DFT results

* GaB5As6 (Pmm2, no. 25), uniaxially strained by -3% along [001], zero transverse strain: GGA-PBEsol calculated E_gap 0.00 eV
* NiPt (Pm-3m, no. 221), under 1.5 GPa: GGA-PBE D(E) averaged from about 0.2 eV below to about 0.2 eV above E_F 1.724 states/eV per atom, average v_F 3.132 10⁵ m/s
* CsCl-type RuSi (Pm-3m): GGA-PBEsol Poisson's ratio (Voigt–Reuss–Hill average) 0.311, longitudinal wave speed c_L in a polycrystal 7.100 km s⁻¹, polycrystalline transverse sound velocity 3.719 km s⁻¹, Debye temperature Θ_D from the average sound velocity 536.4 K
* AuCo2Sn (P-6m2, no. 187), magnetic ordering: ferromagnetic: LAK D(E) averaged from about 0.4 eV below to about 0.4 eV above E_F 0.538 states/eV per atom, spin polarisation of the electronic states near the Fermi level -39.36 %, largest atomic spin magnetic moment 1.619 Bohr magnetons